{"compound": "CaN6", "space_group": "Fddd", "system": "-3.6% isotropic strain within the (100) plane", "method": "GGA-PBEsol", "strain-induced change in total energy [meV per atom]": 9.474, "average in-plane stress (tensile positive) [GPa]": -3.155}
{"compound": "Bi2GeO5", "space_group": "Cmc21", "system": "+3% isotropic strain within the (001) plane", "method": "r²SCAN", "strain-induced change in total energy [meV per atom]": 13.07, "average in-plane stress (tensile positive) [GPa]": 4.756}
{"compound": "WAl5", "space_group": "R32", "system": "+1% isotropic strain within the (10-10) plane", "method": "PET-OMAD-S (machine-learned potential)", "strain-induced change in total energy [meV per atom]": 3.173, "average in-plane stress (tensile positive) [GPa]": 3.402}
{"compound": "CB4Cl6O", "space_group": "R3m", "system": "+1.5% shear, axes [11-20] and [0001]", "method": "PET-OMAD-S+D3(BJ) (machine-learned potential)", "strain-induced change in total energy [meV per atom]": -0.033, "shear component of the stress tensor [GPa]": 0.022}
{"compound": "In5GaP4Sb2", "space_group": "Pmm2", "system": "-1.6% biaxial strain in the (010) plane", "method": "r²SCAN", "strain-induced change in total energy [meV per atom]": 5.480, "average in-plane stress (tensile positive) [GPa]": -1.980}
{"compound": "K2PbCd2Te4", "space_group": "C2/m", "system": "[100] axis strained uniaxially by -1%", "method": "r²SCAN", "strain-induced change in total energy [meV per atom]": 0.514, "axial stress under uniaxial loading (tensile positive) [GPa]": -0.393}
{"compound": "C4H9N", "space_group": "P21/c", "system": "+6.75% shear, axes [100] and [010]", "method": "r²SCAN+rVV10", "strain-induced change in total energy [meV per atom]": 0.694, "shear component of the stress tensor [GPa]": 0.429}
{"compound": "NbNiSi3", "space_group": "Cmmm", "system": "[001] axis strained uniaxially by -1.6%", "method": "SevenNet-l3i5 (machine-learned potential)", "strain-induced change in total energy [meV per atom]": 1.327, "axial stress under uniaxial loading (tensile positive) [GPa]": -1.826}
{"compound": "MgPb4SSe4", "space_group": "I4/m", "system": "-1% isotropic strain within the (001) plane", "method": "PET-OMAD-S (machine-learned potential)", "strain-induced change in total energy [meV per atom]": 2.372, "average in-plane stress (tensile positive) [GPa]": -1.487}
{"compound": "TiW2CrN4", "space_group": "P3m1", "system": "-2.4% isotropic strain within the (0001) plane", "method": "CHGNet 0.3.0 (machine-learned potential)", "strain-induced change in total energy [meV per atom]": 13.38, "average in-plane stress (tensile positive) [GPa]": -10.12}
{"compound": "Be5Fe", "space_group": "F-43m", "system": "+1.5% uniaxial strain along [001]", "method": "GGA-PBEsol", "strain-induced change in total energy [meV per atom]": 1.417, "axial stress under uniaxial loading (tensile positive) [GPa]": 3.772}
{"compound": "SrZnBiF", "space_group": "P4/nmm", "system": "+1.5% isotropic strain within the (001) plane", "method": "N12", "strain-induced change in total energy [meV per atom]": 2.212, "average in-plane stress (tensile positive) [GPa]": 1.169}
{"compound": "Fe2Co3Pt", "space_group": "P-3m1", "system": "[0001] axis strained uniaxially by +2.4%", "method": "PET-OMat-S (machine-learned potential)", "strain-induced change in total energy [meV per atom]": 6.512, "axial stress under uniaxial loading (tensile positive) [GPa]": 6.844}
{"compound": "chalcopyrite CdSiAs2", "space_group": "I-42d", "system": "[001] axis strained uniaxially by -2%", "method": "PET-OMAD-S (machine-learned potential)", "strain-induced change in total energy [meV per atom]": 1.385, "axial stress under uniaxial loading (tensile positive) [GPa]": -0.837}
{"compound": "In8As7Sb", "space_group": "P-4m2", "system": "+2.4% isotropic strain within the (001) plane", "method": "GFN1-xTB (tight binding)", "strain-induced change in total energy [meV per atom]": 3.538, "average in-plane stress (tensile positive) [GPa]": 0.826}
{"compound": "MgInSnSb", "space_group": "P4mm", "system": "+1.5% uniaxial deformation along [001], cell otherwise fixed", "method": "r²SCAN-L", "strain-induced change in total energy [meV per atom]": -1.051, "axial stress under uniaxial loading (tensile positive) [GPa]": 0.611}